First-principles data

Crystal, Symmetry, Method, Formation enthalpy [eV atom⁻¹]
As2Ga2In5Sb5, R3m, PET-OMat-S (machine-learned potential), -0.1